Computed values

Within LDA against the same mixture, Mn2CuGa in P4/nmm (compare: mixture) is found to have an energy in LDA above the mixture of its competing phases of -59 meV per atom.